First-principles data

According to PET-MAD-S 1.6 (machine-learned potential), the (010) surface of TaWMo in Cmmm (13.5 Å film) has a γ_surf of 3.23 J/m2.
At the DFT (PBEsol) level, the (001) surface of IrGe in Pnma (6.3 Å film) shows a work function of 4.83 eV.
According to DFT (PBEsol), ordered CdS0.5Se0.5 (11-20) in R3m (4.2 Å thick layer) has an ionization potential of 5.83 eV.
At the DFT (PBE) level, intermetallic AuCd3 in Pm-3m (remark: doubtful: it includes the strain energy of another functional's geometry) shows an E_form of -0.08 eV/atom.
According to HSE06+D3(BJ), the V(P)^{0} defect (site 4 of 4) in Al3P2As in P1 (24-atom supercell) (remark: doubtful) has a total spin moment per cell of 0.500 Bohr magnetons and a maximum atom-resolved spin moment of 0.058 Bohr magnetons.
In the lab, undoped HfO2 (monoclinic, P21/c) shows a band gap of 5.7 eV. At the HSE06@PBE level, the Zr(Hf) defect in m-hafnia (doped with 25% zirconium) shows a calculated largest eigenvalue gap in the neighborhood of the Fermi level of 5.788 eV and a calculated energy gap between occupied and unoccupied states of 5.788 eV.
According to DFT (PBE), ordered Mg0.5Cd0.5S (11-20) in P3m1 (8.2 Å thick layer) has an average nearest-neighbor distance of 2.438 Å, a film thickness t from the outermost nuclear positions of 6.659 Å and a minimum atomic pair distance r_min of 2.384 Å.
At the DFT (r2SCAN) level, Cs6OBr3Cl in R-3c shows an electron band mass of 0.40 m₀.